DFT results

With r2SCAN meta-GGA, we obtain for RuNb4N3H2 [P-6m2] a density of 8.57 g/cm^3, a cohesive energy (E_coh) of 5.99 eV/atom and a DOS at the Fermi level of 0.10 per eV per atom.
With r2SCAN meta-GGA, we obtain for CuNiF4 [P-421m] a density of 4.97 g/cm^3, a ΔE vs. competing phases of 18 meV per atom and a cohesive energy (E_coh) of 4.04 eV/atom.
With r2SCAN+rVV10, we obtain for AgBiOS [Pcca] a density of 8.51 g/cm^3, a ΔE vs. competing phases of -8 meV per atom and a cohesive energy (E_coh) of 3.67 eV/atom.
With r2SCAN+rVV10, we obtain for Pb2GeS4 [P21/c] a density of 5.84 g/cm^3, a ΔE vs. competing phases of 13 meV per atom and a cohesive energy (E_coh) of 3.80 eV/atom.